Within r²SCAN, Ni₃Zn₃Ge₂ [Pmm2] (applied [001]–[010] shear of +3.38%) is found to have a D(E) averaged from about 0.2 eV below to about 0.2 eV above EF of 0.372 states/eV per atom, a strain energy Es of 2.129 meV/atom and a σ_shear of 1.583 GPa. Within LDA, PtNiAs [P4/nmm] (on the lattice of RhNiAs) is found to have a D(E) averaged from about 0.2 eV below to about 0.2 eV above EF of 0.602 states/eV per atom. Nb₂C [P3̄m1] (applied [112̄0]–[0001] shear of +2.25%) was studied in GGA-PBE, where its D(E) averaged from about 0.2 eV below to about 0.2 eV above EF equals 0.451 states/eV per atom, its strain energy Es equals 1.041 meV/atom and its σ_shear equals 1.023 GPa. NiAs-type MoN [P63/mmc] was studied in RPBE, where its D(E) averaged from about 0.2 eV below to about 0.2 eV above EF equals 0.805 states/eV per atom. NaSrHg₂ [Fm3̄m] was studied in WC, where its D(E) averaged from about 0.2 eV below to about 0.2 eV above EF equals 0.854 states/eV per atom and its average electron speed at the Fermi level equals 5.499 10⁵ m/s. CaFeCoBi2 [I-4m2] was studied in GGA-PBE, where its D(E) averaged from about 0.2 eV below to about 0.2 eV above EF equals 0.882 states/eV per atom, its degree of spin polarisation around EF equals -56.37 % and its largest local spin magnetic moment μ_spin equals 2.717 μB. Hf₂Nb₂VC₅ [R3m] (under 1.5 GPa) was studied in SCAN, where its D(E) averaged from about 0.2 eV below to about 0.2 eV above EF equals 0.318 states/eV per atom. Within LDA (VWN), NaHg₃ [Pm3̄m] is found to have a D(E) averaged from about 0.2 eV below to about 0.2 eV above EF of 0.314 states/eV per atom. InAu3 [Fm-3m] was studied in LDA, where its D(E) averaged from about 0.2 eV below to about 0.2 eV above EF equals 0.282 states/eV per atom. La₂Li₃Ag [R3̄m] was studied in GGA-PBEsol, where its D(E) averaged from about 0.2 eV below to about 0.2 eV above EF equals 1.146 states/eV per atom. Ba₂Sb [I4/mmm] was studied in r²SCAN+rVV10, where its D(E) averaged from about 0.2 eV below to about 0.2 eV above EF equals 0.484 states/eV per atom. Within GGA-PBE, Al₃B₅C [Amm2] (-3% (001) biaxial strain) is found to have a D(E) averaged from about 0.2 eV below to about 0.2 eV above EF of 0.164 states/eV per atom, a strain energy Es of 21.88 meV/atom and a direction-averaged in-plane stress σip (positive for tension) of -13.87 GPa.